LDA run on GeSb2SeTe3 (R3m), ultrathin sheet, 1 layer (remark: doubtful) finished: EA = 5.19 eV
GGA-PBE run on SSnTe, ultrathin sheet (remark: doubtful) finished: average DOS within approximately ±0.4 eV of the Fermi level = 0.363 states/eV per atom
SCAN run on epsilon-FeSi (P213), (001) surface, 11.0 Å film (remark: doubtful: it includes the strain energy of another functional's geometry) finished: surface formation energy = 2.86 J m⁻²
PET-OMat-S+D3(BJ) (machine-learned potential) run on Ge3SnSi2N8 (Pm) finished: arithmetic mean of the Voigt and Reuss shear moduli = 71.99 GPa, E_VRH = 184.8 GPa, maximum zone-centre vibrational frequency of the computational cell = 971.2 1/cm